Ti3Cu2Zn (P4/mmm); HSE06 (remark: doubtful); atomic volume 15 Å³/atom
Rb3TaSeTe3 (R3m), on the lattice of K3TaSeTe3; PBEsol (remark: without LO-TO splitting); highest-frequency Γ mode without LO–TO splitting 281 1/cm
AsAuCa (P-6m2), +3% [1-100] uniaxial strain; HSE06; N(E) within ~0.2 eV of E_F 0.181 states/eV per atom; ⟨v_F⟩ 4.533 10⁵ m/s; E_strain 5.971 meV/atom; applied uniaxial stress (σ > 0 for tension) 2.560 GPa
Cd2MgS3 (P3m1), ε_biax = -1% in the (0001) plane; r2SCAN (remark: without LO-TO splitting); highest-frequency Γ mode without LO–TO splitting 381 1/cm